Crystal & System & Theory & Remark & Result \\
\hline
TiN(111) with a full monolayer of O at the next-layer N lattice sites and 1/3 ML H bonded to O & HfCl4 adsorbed on a full inhibitor layer of trimethoxy(propyl)silane (bound by Si(nPr)(OMe)3 + H* → SiC5H13O2* + CH4O; 1.8 per nm²), 1.62 nm² cell & r2SCAN+rVV10 & - & shortest chlorine–hydrogen distance, from the molecule to an inhibitor 2.84 Å; elevation of the precursor's Hf above the highest non-hydrogen atom of the undisturbed layer -0.3 Å; net molecular charge in the adsorbed state (Bader partitioning) 0.01 e \\
clean W(110) & MoCl5 adsorbed on a full inhibitor layer of bis(dimethylamino)dimethylsilane (bound by SiMe2(NMe2)2 → SiC4H12N* + C2H6N*; 1.3 per nm²), 1.48 nm² cell & r2SCAN+rVV10 & the adsorbed precursor is ionized, so this holds only at about one per cell & shortest chlorine–hydrogen distance, from the molecule to an inhibitor 2.54 Å; elevation of the precursor's Mo above the highest non-hydrogen atom of the undisturbed layer 2.5 Å; net molecular charge in the adsorbed state (Bader partitioning) -0.88 e \\